First-principles data

- B2 TiOs (space group Pm-3m), Au substituting for Os, 1 in 16: DFT (PBE) (remark: doubtful: it includes the strain energy of another functional's geometry) substitution energy 1.6 eV
- 2H-Au, substitutional Pt atom, 1 out of 36: vdW-DF-cx (remark: doubtful: it includes the strain energy of another functional's geometry) substitution energy 0.1 eV